Calculated properties

Ti₂Co₃Ir [Pmn2₁, #31]
functional: PBEsol
remark: doubtful: the cell and its end members may not have kept one structure
mixing energy relative to TiIr₂ and TiCo₂ in the Pnma structure: -14.94 meV per atom

Ti₂CoIr₃ [Pmn2₁, #31]
functional: LDA
remark: doubtful: it includes the strain energy of another functional's geometry
mixing energy relative to TiIr₂ and TiCo₂ in the Pnma structure: -0.019 meV per atom